{"formula": "AuYZn₁₁", "sg": "C2/m", "xc": "DFT-r2SCAN", "average volume per atom [Å³ per atom]": 15.5}
{"formula": "Bi2O2S", "sg": "C2/c", "xc": "DFT-r2SCAN", "average volume per atom [Å³ per atom]": 20.2}
{"formula": "AlPd₉Ti₂", "sg": "P4/mmm", "xc": "DFT-r2SCAN", "average volume per atom [Å³ per atom]": 14.7}
{"formula": "Mn₂O₄Sc", "sg": "Imma", "xc": "r2SCAN+U", "average volume per atom [Å³ per atom]": 11.8}